Compound	Space group	Functional	Result
Ta7Al	Im-3m, cubic	PBEsol	ρ 15.45 g/cm³; E_compound − E_competing phases 51 meV/atom; density of states at the Fermi energy 1.03 per eV per atom
Zn3Ge5Te9	P3m1, trigonal	r2SCAN+rVV10	ρ 6.06 g/cm³; E_compound − E_competing phases 70 meV/atom; crystal binding energy relative to isolated atoms 2.96 eV/atom; density of states at the Fermi energy 0.46 per eV per atom
Bi2Zr5O13	P21/c, monoclinic	PBEsol	ρ 6.96 g/cm³; E_compound − E_competing phases 35 meV/atom
ThMg2Ni9	R-3m, rhombohedral	r2SCAN	ρ 8.43 g/cm³; E_compound − E_competing phases 3 meV/atom; crystal binding energy relative to isolated atoms 4.53 eV/atom; density of states at the Fermi energy 0.75 per eV per atom
Y9C3O2NF6	P1, triclinic	r2SCAN	ρ 5.39 g/cm³; crystal binding energy relative to isolated atoms 6.31 eV/atom; density of states at the Fermi energy 0.149 per eV per atom
Pd5Se4	C2/m	r2SCAN	ρ 8.54 g/cm³; E_compound − E_competing phases 118 meV/atom; density of states at the Fermi energy 0.57 per eV per atom
YHf2Ta6N10	Pm, monoclinic	PBEsol	ρ 12.61 g/cm³; E_compound − E_competing phases 105 meV/atom; density of states at the Fermi energy 0.17 per eV per atom
Mg3Be4Te7	P3m1, trigonal	r2SCAN+rVV10	ρ 4.85 g/cm³; E_compound − E_competing phases 91 meV/atom; crystal binding energy relative to isolated atoms 3.37 eV/atom